Computed values

formula & space group & case & functional & remark & result \\
\hline
Zn2SnO4 & P4122 & K on Zn's site, on the 4c site with 4 O neighbours at a mean 1.99 Å, with the pure elements as reservoirs & r²SCAN with HSE06 band edges & not converged with the cell's size; not checked against measurements & formation energy with Fermi level in mid gap 2.39 eV; most stable charge with Fermi level in mid gap -1 e \\
gas-phase reaction Mo(MeCp)(CO)(NO) + Si(OH)(OSiH3)3 → MoH(OSi(OSiH3)3)(MeCp)(CO)(NO) & - & second reactant: a molecular model of a lone silanol; surface modeled: silica & r²SCAN-D4//ωB97X-D3(BJ) & not checked against measurements & activation enthalpy at 298 K (from separated reactants, singlet path) -56.0 kJ/mol \\
interstitial F at the (11$\bar{2}$1) twin boundary in TaN with the WC structure & - & Γ = 1/0.66 atoms/nm² & DFT (PBEsol) & not checked against measurements & Rice-Wang change in the work of separation per solute atom (negative if embrittling) (solute at its most stable site on either fracture surface) -5.16 eV \\
amorphous indium gallium oxide with an atomic In:Ga ratio of 1:1 & - & O atom (bonded to 2 In and 1 Ga; 2.69 Å from the defect) at interstitial H (charge -1; as H on metal; nearest metals In at 1.8 Å, In at 2.2 Å, In at 2.5 Å, Ga at 3.0 Å and Ga at 3.2 Å) & HSE06 on r²SCAN geometries & such values missed their lab check; a learned potential made the glass; usually not the lowest form at this charge & quadrupole coupling C_Q of ¹⁷O -3.38 MHz \\